Simulation summary

HSE06 ΔSCF on r²SCAN+rVV10 geometries gives a C atom (in C12H33HfN4; bonded to 3 H and C; C-C 1.53 Å; one of 3 alike) of reacted Hf(NEtMe)4 (turned into C12H33HfN4 (with H from the slab, on O)) on Si(100)-(2×1), with one OH and one H on each dimer, and every OH on the same side of the row (coverage 0.42 per nm²) (remark: not checked against measurements; other products may be lower) a core-level C 1s binding-energy shift (relative to C bonded to 3 H and C in gaseous Hf(NEtMe)4) of -0.46 eV.
r²SCAN ΔSCF on r²SCAN+rVV10 geometries predicts that a C atom (in a molecule with no bond to the surface; bonded to H, O and C) of intact adsorbed butanal on α-cristobalite SiO2(101) with 4.9 single silanols per nm² (coverage 0.61 per nm²) (remark: not checked against measurements; at best metastable, as a reacted form is lower; less sure, as electrons probably drifted into a level that the hole pulls down) has a core-level C 1s binding-energy shift (relative to C bonded to H, O and C in gaseous butanal) of 0.31 eV and a final-state (screening) part of the C 1s shift (relative to C bonded to H, O and C in gaseous butanal) of -0.96 eV.
RPBE ΔSCF on r²SCAN+rVV10 geometries gives a C atom (in C7H9Ru; bonded to 3 H and C) of the adsorbed product of the step Ru(EtCp)2 → Ru(EtCp)* + EtCp* on Ru(0001) with a quarter monolayer of atomic oxygen adsorbed at hcp hollows in a (2×2) arrangement (adsorbed at an areal density of 0.99/nm²) (remark: not checked against measurements; the product may have lower forms) a core-level C 1s binding-energy shift (relative to C bonded to 3 H and C in gaseous Ru(EtCp)2, after adding the adsorbate-free surface's work function) of -0.26 eV.
r²SCAN ΔSCF on r²SCAN+rVV10 geometries gives a C atom (bonded to O, and to Hf of the surface) of intact adsorbed CO on hydroxylated monoclinic HfO2(-111), with 2.3 terminal OH and 2.3 bridging OH per nm² (coverage 0.76 per nm²) (remark: not checked against measurements; less sure, as electrons probably drifted into a level that the hole pulls down) a core-level C 1s binding-energy shift (relative to C bonded to O in gaseous CO) of -2.81 eV and a final-state (screening) part of the C 1s shift (relative to C bonded to O in gaseous CO) of -3.60 eV.
r²SCAN ΔSCF on r²SCAN+rVV10 geometries predicts that a C atom (in C6H5CoO; bonded to O and Co, and to Ir of the surface) of the adsorbed product of the step CoCp(CO)2 → Co(C5H5)(CO)* + CO* on bare Ir(111) (coverage 0.98 per nm²) (remark: not checked against measurements; the product may have lower forms) has a core-level C 1s binding-energy shift (relative to C bonded to O and Co in gaseous CoCp(CO)2, after adding the adsorbate-free surface's work function) of -1.62 eV, an initial-state part of the C 1s shift (relative to C bonded to O and Co in gaseous CoCp(CO)2, after adding the adsorbate-free surface's work function) of 1.23 eV and a final-state (screening) part of the C 1s shift (relative to C bonded to O and Co in gaseous CoCp(CO)2, after adding the adsorbate-free surface's work function) of -2.85 eV.
HSE06 ΔSCF on r²SCAN geometries predicts that C on Al's site next to Ga on Al's site in α-Al2O3 (R-3c) (charge +1, atom: C with 3 O at 1.30 Å, part of the defect) (remark: such values missed their lab check) has a core-level C 1s binding-energy shift (relative to C on Al's site at charge +1) of -0.03 eV.
r²SCAN ΔSCF on r²SCAN+rVV10 geometries predicts that a C atom (bonded to 3 H and In; C-In 2.22 Å) of intact adsorbed InMe3 on Mo(110) with one threefold-site O atom per two top-layer Mo atoms (2×1 periodicity) (adsorbed at an areal density of 0.89/nm²) (remark: not checked against measurements; at best metastable, as a reacted form is lower) has a core-level C 1s binding-energy shift (relative to C bonded to 3 H and In in gaseous InMe3, after adding the adsorbate-free surface's work function) of -1.57 eV, an initial-state part of the C 1s shift (relative to C bonded to 3 H and In in gaseous InMe3, after adding the adsorbate-free surface's work function) of 0.78 eV and a final-state (screening) part of the C 1s shift (relative to C bonded to 3 H and In in gaseous InMe3, after adding the adsorbate-free surface's work function) of -2.35 eV.